Simulation summary

Cs$_{2}$LiCoC$_{6}$N$_{6}$ (Fm$\bar{3}$m), neutral carbon vacancy (V$_\text{C}$), cell size N$_{atoms}$ = 32 / DFT-LDA / total magnetic moment per cell 2 μ_B / largest single-site spin moment (m$_{max}$) 1.596 μ_B
NiCuAl3 (R3m), (11-20) surface, 5.5 Å film / r2SCAN+rVV10 (remark: doubtful) / N(E) within ~0.2 eV of E$_{F}$ 0.414 states/eV per atom
AgAlO2 (Pna21), Nb substituting for Ag, 1 in 8 / GAM (remark: doubtful: the moment doesn't fit the electron count, so bands are partly filled on this k-mesh) / total magnetic moment per cell 2.889 μ_B / largest single-site spin moment (m$_{max}$) 1.954 μ_B
CsKS (Pnma) / optB88-vdW / enthalpy of formation -1.44 eV atom⁻¹
WMo2CrN4 (P-6m2) / GGA-PBEsol / mean atomic volume 9.4 Å³ per atom
NiAs-type ScTe / WC / N(E) within ~0.4 eV of E$_{F}$ 0.791 states/eV per atom
(010) Ge$_{5}$Si surface (P2$_{1}$/m), film thickness: 4.0 Å, termination: H / HSE / film thickness t between the outermost non-hydrogen atom centers 1.954 Å / minimum interatomic distance excluding H atoms 2.382 Å
IrIn$_{6}$Se$_{2}$S (P1) / mBEEF / N(E) within ~0.4 eV of E$_{F}$ 0.209 states/eV per atom
HfTi$_{3}$Rh$_{4}$Si$_{4}$ (Pm) / r²SCAN / N(E) within ~0.4 eV of E$_{F}$ 0.666 states/eV per atom / arithmetic mean of the Voigt and Reuss shear moduli 101.0 GPa / Young's modulus E in the Hill approximation 259.6 GPa / enthalpy of mixing ΔH$_{mix}$ from the Pnma end members TiRhSi and HfRhSi 3.655 meV per atom / Poisson's ratio (Hill) 0.285 / speed of sound (longitudinal, polycrystalline) 6.490 km s⁻¹
FeCo$_{5}$ (P4/mmm) / r²SCAN / enthalpy of formation -0.03 eV atom⁻¹
Cd$_{4}$Zn$_{3}$S$_{4}$Se$_{3}$ (R3m), neutral zinc vacancy (V$_\text{Zn}$) (next to 4 S), cell size N$_{atoms}$ = 42 / r²SCAN / calculated largest E$_{g}$ near the Fermi energy 1.434 eV / calculated energy separation between the highest filled and lowest empty states 0.000 eV
Y3NiAl3Ge2 (P31m), Si substituting for Ge, 1 in 6 / v2-sregTM / N(E) within ~0.4 eV of E$_{F}$ 0.444 states/eV per atom